DFT results

Calculations on Cs2Se (Fdd2) with hybrid DFT (HSE06) (remark: doubtful: it includes the strain energy of another functional's geometry) yield a formation energy of -1.09 eV/atom. With PBEsol+SOC, we obtain for orthorhombic Co-Cu-Ag-Al compound CoCuAgAl2 (#63) a net magnetic moment of 0.32 μB/atom. With DFT (r2SCAN), we obtain for a neutral vacant Ga site (VGa) (site 3 of 3) in tetragonal Mg-La-Au-Ga compound MgLa2Au3Ga4 (#115) (30 atoms per supercell, pure elements as reference) a formation energy of 1.40 eV. Calculations on Ga on the Zr site (GaZr) in scheelite ZrGeO4 (on 1 of 8 sublattice sites) with SCAN+rVV10 yield a net spin moment of the cell of 0.999 μB and a largest spin moment on one atom of 0.072 μB. Calculations on tetragonal Ir-Rh compound Ir4Rh(110) surface (#87) (8.5 Å thick film) with DFT (r2SCAN) yield a work function of 5.16 eV. Calculations on a (101) film of CoIn2 (about 8 Å thick) with DFT (r2SCAN) (remark: doubtful: the cells may be in different spin or electronic states, so their differences needn't come from the stated change) yield a density of states within about 0.2 eV of the Fermi level of 0.810 states/eV per atom. With HISS+SOC, we obtain for a sheet of SrCaI4 (P2/m) (2 layers) (remark: doubtful) a mean electron effective mass of 0.49 m_e. Calculations on Bi on the Sn site (BiSn) (next to 3 Cu and 3 Ni) in trigonal Ni-Au-Cu-Sn compound Ni2AuCuSn4 (#164) (on 1 of 16 sublattice sites) with r²SCAN+SOC yield a density of states within about 0.4 eV of the Fermi level of 0.424 states/eV per atom. With hybrid DFT (HSE06), we obtain for PdNi2P (Cmcm) a density of states within about 0.2 eV of the Fermi level of 0.313 states/eV per atom. With DFT-PBEsol, we obtain for hexagonal scandium nickel gallium germanide Sc3NiGa3Ge2(10-10) surface (#189) (17.2 Å thick film) a computed band gap of 0.00 eV. With hybrid DFT (HSE06), we obtain for a neutral vacant Cu site (VCu) in rhombohedral Pt-Cu compound PtCu6 (#148) (28 atoms per supercell) a density of states within about 0.4 eV of the Fermi level of 0.231 states/eV per atom. With PET-OMat-S+D3(BJ) (machine-learned potential), we obtain for As on the Te site (AsTe) (site 2 of 2) in monoclinic Cd7S2Se3Te2 (#8) (on 1 of 6 sublattice sites) a substitution energy of 1.18 eV. With MACE-MPA-0 (machine-learned potential), we obtain for hexagonal Hf-Zr-Co-In compound Hf3Zr3CoIn2 (#189) a formation energy of -0.21 eV/atom. With HSE06+D3, we obtain for an atomically thin sheet of monoclinic scandium indium sulfide ScInS3 (#11) (1L) an electron affinity of 4.11 eV. Calculations on tetragonal Ta-Mn-Al compound TaMn4Al3 (#123) with SOGGA yield a net magnetic moment of 0.91 μB/atom. With DFT-PBEsol, we obtain for Ti4Ru2Fe4Ir2ZnGa3 (Fmm2) a formation energy of -0.52 eV/atom.